Simulation summary

Compound	Space group	System	measured	Method	Remark	Formation energy per atom [eV/atom]
ZnSnSeTe	P2₁/m	-	-	PET-MAD-S 1.6 (machine-learned potential)	doubtful: it includes the strain energy of another functional's geometry	-0.4
Zr2VSi2	P4/mbm	-	-	SCAN+rVV10	-	-0.8
PtFe₃	P2/m	-	-	PET-OMat-S (machine-learned potential)	-	-0.1
Ga₄N₂AsSb	P4̄m2	-	-	HSE06	doubtful: it includes the strain energy of another functional's geometry	0.0
moissanite-6H (silicon carbide)	-	P63mc starting geometry	formation enthalpy = -65.2 kJ/mol (6H, 298 K)	PBEsol	-	-0.3
CIN	R3m	-	formation enthalpy = 38.3 kcal/mol (298 K)	SevenNet-0+D3(BJ) (machine-learned potential)	-	0.3
C₅FeTe₅	C2/c	-	-	HSE06	doubtful: it includes the strain energy of another functional's geometry	1.5
PtCo₃Fe₂	P3̄m1	-	-	r2SCAN+rVV10	doubtful: it includes the strain energy of another functional's geometry	-0.1
AlGa₅P₄Sb₂	P3m1	-	-	PBEsol	-	-0.3
Cu₇TlO₄	C2/m	-	-	vdW-DF-cx	doubtful: it includes the strain energy of another functional's geometry	-0.4
sodium sulfite	P2₁/c	-	Na2SO3 (P-3): formation enthalpy = -263.1 kcal/mol (298 K)	PBEsol	-	-1.7
Bi₂Ag₂CuFr₃	P1̄	P1̄ ordering, 33% unlike pairs	-	r2SCAN	doubtful: it includes the strain energy of another functional's geometry	-0.2
Pt₃CrAs₂	Ibam	-	-	r2SCAN+rVV10	not the ground state; doubtful: it includes the strain energy of another functional's geometry	-0.1
PdS₅	C2/m	-	-	TM	-	0.0
Y2TeS	R-3m	-	-	PET-OMat-S (machine-learned potential)	-	-1.7
ZnHg₃S₂Te₂	P3m1	-	-	SevenNet-l3i5+D3(BJ) (machine-learned potential)	-	-0.2
Fe₃As	Pm3̄n	-	-	r2SCAN	-	0.0
Sn4SSe2Te	P4mm	-	-	LDA	-	-0.4
Hg3HfSe2Br6	P21/c	-	-	r2SCAN	doubtful: it includes the strain energy of another functional's geometry	-1.0
NbVCN	C2/m	-	-	PET-MAD-S 1.6 (machine-learned potential)	-	-0.9
HfTiNi2Ge4	P4mm	-	-	PBEsol	-	-0.6
In₃Pt₄Ge	I4/mmm	-	-	HSE06	-	-0.5
CuNi₂Sc₃	P3̄m1	-	-	MACE-MPA-0 (machine-learned potential)	-	-0.4
Bi₂BaO₄	R3̄m	-	-	r2SCAN+D4	-	-1.8
Ru₂HgP	Cmcm	-	-	MACE-MPA-0 (machine-learned potential)	doubtful: it relaxed to a cell whose proportions differ from the given one's by over 8%	-0.2
Ge₄TeF₆	R3	-	-	rev-vdW-DF2	-	-1.7
MnRuFeAl	F-43m	-	-	LDA	not the ground state	-0.2
Co₆MoTi	Fm3̄m	-	-	RPA@r2SCAN	-	-0.1
GaScO₃	R3̄	-	-	SCAN	doubtful: it includes the strain energy of another functional's geometry	-2.9
CdCs₂ClI₃	Immm	-	-	r2SCAN	-	-1.6
BiCoSr₂O₆	I4/m	-	-	r2SCAN	doubtful	-2.0
Al₂Sc₃Y₃N₈	R3m	-	-	HSE06	-	-1.6